Pd6ZnBi in P4/mmm, no. 123 by r²SCAN → mean Bader charge (Pd) -0.22 e, mean Bader charge (Zn) 0.56 e, mean Bader charge (Bi) 0.73 e